Calculations on Pt₃PdZr₄Ge₄ (#6) with WC (remark: doubtful: it includes the strain energy of another functional's geometry) yield an excess enthalpy over a mechanical mixture of Pnma ZrPtGe and Pnma ZrPdGe of -3.186 meV atom⁻¹.